First-principles data

Compound, Space group, System, Theory, Remark, Highest zone-center phonon frequency [cm-1], experiment
BaSrMgB2S6, Cm, -1% biaxial strain in the (100) plane, r2SCAN, without LO-TO splitting, 866, -
ScAg2Ga2, I4/mmm, on the lattice of YAg2Ga2, HSE06, without LO-TO splitting, 262, -
WSnBaO6, "P312, trigonal", -, MACE-MPA-0 (machine-learned potential), without LO-TO splitting, 749, -
AgZnAu4Cd2Ba2, "C222, orthorhombic", -, PET-MAD-S 1.6 (machine-learned potential), without LO-TO splitting, 138, -
InSc3N4, "Pmmm, orthorhombic", under biaxial strain of -1.2% in the (010) plane, PBEsol, without LO-TO splitting, 622, -
AlB2-type ScB2, -, under biaxial strain of -1.6% in the (0001) plane, HSE06, without LO-TO splitting, 877, -
HfSe3, "P2_1/m, monoclinic", [100]–[010] shear strain: +1.5%, HSE06+D3(BJ), without LO-TO splitting, 301, "unstrained HfSe3 (P21/m): highest zone-centre phonon = 296 cm⁻¹ (Ag diatomic Se-Se stretch, Raman)"
ZnRh2Mo, "P4/mmm, tetragonal", -, AM05, without LO-TO splitting, 251, -
Zn2Cd3Se2Te3, "Imm2, orthorhombic", under biaxial strain of -1% in the (010) plane, PBEsol, without LO-TO splitting, 197, -
RhPt2Zn, Cmmm, -4.5% biaxial strain in the (001) plane, HSE06, without LO-TO splitting, 259, -
SnCoAg2, "P6_3/mmc, hexagonal", keeping the Mg2CoSn lattice, HSE06, "doubtful: the run may have ended in a false, metastable or unconverged electronic or spin state; without LO-TO splitting", 235, -
CuAuK2S2, "C2/m, monoclinic", -, PBEsol, without LO-TO splitting, 407, -